Crystal, Case, Functional, Remark, Result
"hydroxylated α-cristobalite SiO2(101) (single silanols, 4.9 OH/nm²)", "F atom (bonded to Zr; one of 4 alike) of intact adsorbed ZrF4, coverage = 0.61/nm2", r2SCAN ΔSCF on r2SCAN+rVV10 geometries, "its lab check passed, but had no case like this", "EB(F 1s) (adsorbate-free surface E_vac = 0, calibrated to one experimental line) 690.93 eV"
W(110) (clean surface), "F atom (bonded to 2 W of the surface) of reacted MoF6 (split into F4Mo (on W) and 2 × F (on W)), coverage = 0.88/nm2", PBEsol ΔSCF on r2SCAN+rVV10 geometries, "its lab check passed, but had no case like this; other products may be lower", "F 1s binding energy (referenced to the Fermi level, calibrated to one measured line) 684.48 eV"
"fluorinated α-Al2O3(1-102), with 8.2 terminal F and 8.2 bridging F per nm²", surface F atom (bonded to 3 Al; 1.5 Å below the surface's top heavy atom; one of 10 alike), PBEsol ΔSCF on r2SCAN+rVV10 geometries, "its lab check passed, but had no case like this; the surface is metastable, as it has a lower form", F 1s XPS binding energy on the vacuum scale with single-line experimental calibration 696.16 eV
Ru(0001)-(2×2) with 0.25 ML of O in hcp sites, "F atom (bonded to 2 Ru of the surface) of reacted SF6 (split into F3S (with no bond to the surface) and 3 × F (on Ru)), coverage = 0.99/nm2", RPBE ΔSCF on r2SCAN+rVV10 geometries, "its lab check passed, but had no case like this; other products may be lower", "F 1s binding energy (referenced to the Fermi level, calibrated to one measured line) 682.93 eV"
adsorbate-free Si(100) with buckled Si-Si dimers in a p(2×2) arrangement, "F atom (bonded to Si, and to Si of the surface) of intact adsorbed SiMe3F, coverage = 0.85/nm2", r2SCAN ΔSCF on r2SCAN+rVV10 geometries, "its lab check passed, but had no case like this; at best metastable, as a reacted form is lower", "EB(F 1s) (adsorbate-free surface E_vac = 0, calibrated to one experimental line) 692.51 eV"
"bare, unpassivated (-111) surface of the monoclinic polymorph of HfO2", "F atom (bonded to S; one of 5 alike) of intact adsorbed SF6, coverage = 0.76/nm2", r2SCAN ΔSCF on r2SCAN+rVV10 geometries, "its lab check passed, but had no case like this; less sure, as electrons probably drifted into a level that the hole pulls down", "EB(F 1s) (adsorbate-free surface E_vac = 0, calibrated to one experimental line) 694.41 eV"
0.5 ML O(3-fold hollow)/Mo(110)-(2×1), "F atom (bonded to 3 Mo of the surface; one of 2 alike) of reacted XeF2 (split into Xe (with no bond to the surface) and 2 × F (on Mo)), coverage = 0.89/nm2", PBEsol ΔSCF on r2SCAN+rVV10 geometries, "its lab check passed, but had no case like this; other products may be lower", "F 1s binding energy (referenced to the Fermi level, calibrated to one measured line) 684.46 eV"
bare NiAl(110), "F atom (bonded to Si, and to Al of the surface; one of 2 alike) of intact adsorbed SiF4, coverage 1.08 per nm²", r2SCAN ΔSCF on r2SCAN+rVV10 geometries, "its lab check passed, but had no case like this; partly dissociated, with a bond stretched by over 18%", "F 1s binding energy (referenced to the Fermi level, calibrated to one measured line) 685.06 eV"
clean (001)-oriented C54 TiSi2 surface, "F atom (bonded to C, and to Ti of the surface; F-C 1.57 Å, F-surface Ti 2.10 Å; one of 2 alike) of intact adsorbed hexafluorobutadiene, coverage = 0.64/nm2", r2SCAN ΔSCF on r2SCAN+rVV10 geometries, "its lab check passed, but had no case like this; the thin slab distorts; the surface is metastable, as it has a lower form; at best metastable, as a reacted form is lower", "F 1s binding energy (referenced to the Fermi level, calibrated to one measured line) 685.64 eV"
OH-terminated amorphous InGaZnO4 (6.9 OH nm⁻²), "F atom (in ClF; bonded to Cl; accepting an H bond from O) of reacted ClF3 (split into ClF2O (with O from the slab, on In) and F (on In)), coverage = 0.86/nm2", PBEsol ΔSCF on r2SCAN+rVV10 geometries, "its lab check passed, but had no case like this; one small patch, and a learned potential made the glass; the surface is metastable, as it has a lower form; other products may be lower; less sure, as electrons probably drifted into a level that the hole pulls down", "EB(F 1s) (adsorbate-free surface E_vac = 0, calibrated to one experimental line) 689.26 eV"
β-Si3N4(0001) with 6.0 NH2 and 6.0 NH per nm², "F atom (in F5H5HfN3W; bonded to W) of the adsorbed product of the step Hf-N-H* + WF6 → Hf-N-WF5* + HF (earlier: HfCl4 binds at N-H and loses Cl as HCl, then NH3 replaces the grafted group's Cl with NH2, releasing HCl (three times)), coverage 0.67 per nm²", HSE06 ΔSCF on r2SCAN+rVV10 geometries, "its lab check passed, but had no case like this; the product may have lower forms", "EB(F 1s) (adsorbate-free surface E_vac = 0, calibrated to one experimental line) 687.55 eV"
bare TiN(100), "F atom (bonded to Ti of the surface) of the adsorbed product of the step MoF6 → MoF5* + F*, coverage 0.86 per nm²", RPBE ΔSCF on r2SCAN+rVV10 geometries, "its lab check passed, but had no case like this; the program warned about the relaxation's electronic state; may be in another magnetic state; the product may have lower forms", "F 1s binding energy (referenced to the Fermi level, calibrated to one measured line) 683.46 eV"
gaseous titanium tetrafluoride (TiF4), "F atom (bonded to Ti; one of 4 alike), gas phase, single molecule", PBEsol ΔSCF on r2SCAN+rVV10 geometries, -, F 1s XPS binding energy on the vacuum scale with single-line experimental calibration 692.81 eV; F 1s core-electron binding energy shift (ΔCEBE) relative to F bound to H in an isolated HF molecule -1.50 eV
bare RuAl(110), "F atom (in F3S; bonded to S; one of 3 alike) of reacted SF6 (split into F3S (on Ru), 2 × F (on Al and Ru) and F (on Al)), coverage 1.00 per nm²", r2SCAN ΔSCF on r2SCAN+rVV10 geometries, "its lab check passed, but had no case like this; other products may be lower", "F 1s binding energy (referenced to the Fermi level, calibrated to one measured line) 685.96 eV"
adsorbate-free Ge(100) with buckled Ge-Ge dimers in a p(2×2) arrangement, "F atom (bonded to Ge of the surface; one of 3 alike) of reacted ClF3 (split into Cl (on Ge) and 3 × F (on Ge)), coverage = 0.78/nm2", HSE06 ΔSCF on r2SCAN+rVV10 geometries, other products may be lower, "EB(F 1s) (adsorbate-free surface E_vac = 0, calibrated to one experimental line) 688.68 eV"
Rh(111) (clean surface), "F atom (bonded to 3 Rh of the surface; one of 2 alike) of reacted XeF2 (split into Xe (on Rh) and 2 × F (on Rh)), coverage = 1.01/nm2", RPBE ΔSCF on r2SCAN+rVV10 geometries, "its lab check passed, but had no case like this; other products may be lower", "F 1s binding energy (referenced to the Fermi level, calibrated to one measured line) 682.75 eV"